HoSI (No. 59)
functional: r2SCAN meta-GGA
deformation potential constant for holes: 1.9 eV

CuZn2GaS4 (No. 82), temperature: 300, bands: hse06, carriers: holes, doping: 19
functional: strained cells' levels (r²SCAN, without spin-orbit coupling)
deformation potential constant for holes: 0.9 eV

rhombohedral BaTiO3 (R3m), temperature: 300, bands: hse06, carriers: holes, doping: 19
functional: strained cells' levels (r²SCAN, without spin-orbit coupling)
deformation potential constant for holes: 1.1 eV

Cs2LiBiBr6 (No. 225), temperature: 300, bands: hse06, carriers: holes, doping: 19
functional: strained cells' levels (r²SCAN, without spin-orbit coupling)
deformation potential constant for holes: 1.1 eV

CuBSeS (No. 9), temperature: 300, bands: hse06, carriers: holes, doping: 19
functional: strained cells' levels (r²SCAN, without spin-orbit coupling)
deformation potential constant for holes: 1.7 eV

Sc2GeI2 (R-3m)
functional: strained cells' levels (r²SCAN, without spin-orbit coupling)
deformation potential constant for holes: 2.2 eV

La2SbH3 (No. 164), temperature: 300, bands: hse06, carriers: holes, doping: 19
functional: strained cells' levels (r²SCAN, without spin-orbit coupling)
deformation potential constant for holes: 3.4 eV

LiI (No. 129), temperature: 300, bands: hse06, carriers: holes, doping: 19
functional: strained cells' levels (r²SCAN, without spin-orbit coupling)
deformation potential constant for holes: 1.0 eV

Pd2BrCl3 (No. 1), temperature: 300, bands: hse06, carriers: holes, doping: 19
functional: strained cells' levels (r²SCAN, without spin-orbit coupling)
deformation potential constant for holes: 1.3 eV

LaH3 (No. 185), temperature: 300, bands: hse06, carriers: holes, doping: 19
functional: strained cells' levels (r²SCAN, without spin-orbit coupling)
deformation potential constant for holes: 0.3 eV

SnGeP4 (Pnma), temperature: 300, bands: hse06, carriers: holes, doping: 19
functional: strained cells' levels (r²SCAN, without spin-orbit coupling)
deformation potential constant for holes: 3.2 eV

ZnBeI4 (No. 82), temperature: 300, bands: hse06, carriers: holes, doping: 19
functional: strained cells' levels (r²SCAN, without spin-orbit coupling)
deformation potential constant for holes: 1.9 eV

Tm2O2S (No. 164)
functional: r2SCAN meta-GGA
deformation potential constant for holes: 4.3 eV

macedonite (PbTiO3), temperature: 300, bands: hse06, carriers: holes, doping: 19
functional: strained cells' levels (r²SCAN, without spin-orbit coupling)
deformation potential constant for holes: 2.6 eV

MoSeS (No. 186), temperature: 300, bands: hse06, carriers: holes, doping: 19
functional: strained cells' levels (r²SCAN, without spin-orbit coupling)
deformation potential constant for holes: 4.1 eV

CuZn2AlS4 (No. 121), temperature: 300, bands: hse06, carriers: holes, doping: 19
functional: strained cells' levels (r²SCAN, without spin-orbit coupling)
deformation potential constant for holes: 0.6 eV

Sr2BeN2 (I4/mmm), temperature: 300, bands: hse06, carriers: holes, doping: 19
functional: strained cells' levels (r²SCAN, without spin-orbit coupling)
deformation potential constant for holes: 2.5 eV

CsICl2 (No. 166), temperature: 300, bands: hse06, carriers: holes, doping: 19
functional: strained cells' levels (r²SCAN, without spin-orbit coupling)
deformation potential constant for holes: 1.0 eV

Ac2O2Te (No. 139), temperature: 300, bands: hse06, carriers: holes, doping: 19
functional: strained cells' levels (r²SCAN, without spin-orbit coupling)
deformation potential constant for holes: 4.9 eV

AgTmTe2 (No. 164)
functional: r2SCAN meta-GGA
deformation potential constant for holes: 2.1 eV
polar optical phonon (POP) fraction of intrinsic hole scattering at 300 K: 93 %

LiBiS2 (No. 166), temperature: 300, bands: hse06, carriers: holes, doping: 19
functional: strained cells' levels (r²SCAN, without spin-orbit coupling)
deformation potential constant for holes: 2.1 eV

KY2CuS4 (No. 63), temperature: 300, bands: hse06, carriers: holes, doping: 19
functional: strained cells' levels (r²SCAN, without spin-orbit coupling)
deformation potential constant for holes: 2.2 eV

ZnBe4S5 (No. 44), temperature: 300, bands: hse06, carriers: holes, doping: 19
functional: strained cells' levels (r²SCAN, without spin-orbit coupling)
deformation potential constant for holes: 3.3 eV

orthorhombic SiP2 (No. 62), temperature: 300, bands: hse06, carriers: holes, doping: 19
functional: strained cells' levels (r²SCAN, without spin-orbit coupling)
deformation potential constant for holes: 2.2 eV

Li3CuS2 (P-4m2), temperature: 300, bands: hse06, carriers: holes, doping: 19
functional: strained cells' levels (r²SCAN, without spin-orbit coupling)
deformation potential constant for holes: 1.2 eV

Li2Zn2Se3 (R-3m), temperature: 300, bands: hse06, carriers: holes, doping: 19
functional: strained cells' levels (r²SCAN, without spin-orbit coupling)
deformation potential constant for holes: 1.7 eV

CsCl-type CsH (No. 221), temperature: 300, carriers: holes, doping: 19
functional: r2SCAN meta-GGA
deformation potential constant for holes: 1.1 eV
ε_inf specified in the AMSET settings: 3.4
static dielectric constant used in AMSET: 12.9
effective phonon energy for polar optical scattering: 85 meV
longitudinal elastic constant cl (input to AMSET): 28 GPa

La2AsH3 (No. 164), temperature: 300, bands: hse06, carriers: holes, doping: 19
functional: strained cells' levels (r²SCAN, without spin-orbit coupling)
deformation potential constant for holes: 1.9 eV

LiRhSeS (No. 164), temperature: 300, bands: hse06, carriers: holes, doping: 19
functional: strained cells' levels (r²SCAN, without spin-orbit coupling)
deformation potential constant for holes: 0.7 eV

Ge2BiP3 (No. 62), temperature: 300, bands: hse06, carriers: holes, doping: 19
functional: strained cells' levels (r²SCAN, without spin-orbit coupling)
deformation potential constant for holes: 2.3 eV

Pb3Zr2TiO9 (No. 156)
functional: strained cells' levels (r²SCAN, without spin-orbit coupling)
deformation potential constant for holes: 1.0 eV

BiAlBr6 (No. 146), temperature: 300, bands: hse06, carriers: holes, doping: 19
functional: strained cells' levels (r²SCAN, without spin-orbit coupling)
deformation potential constant for holes: 1.7 eV